Computed values

With one-shot HSE06 on r²SCAN+rVV10 orbitals and geometries, we obtain for an unsupported 6-cation-layer Hf0.5Zr0.5O2 (110) slab cleaved from the tetragonal P42/nmc phase (indexed with a = 3.6 Å, b = 3.6 Å, c = 5.2 Å, alternating Hf/Zr layers, coverage of 2 H2O per 26 Å² surface cell on each side) (remark: the same calculation in r2SCAN+rVV10 missed its lab check; it may have no barrier to the lower form; only metastable) a surface energy (mean of both faces, relative to the crystal and free H2O at 0 K) of -0.12 J/m2 and an energy change from the bare film (per H2O taken up, negative if favorable) of -1.586 eV.